{"formula": "NbRhCo4", "sg": "F-43m", "xc": "PBEsol+DMFT", "largest persistent d-electron local moment in the paramagnet [Bohr magnetons]": 0.568, "largest instantaneous d-shell moment m_inst [Bohr magnetons]": 1.744}
{"formula": "ordered CdSn₀.₅Si₀.₅As₂", "sg": "I4̄, tetragonal", "case": "Ga substitutional on Sn, 1 out of 4", "xc": "SevenNet-l3i5 (machine-learned potential)", "ΔE_sub [eV]": -0.21}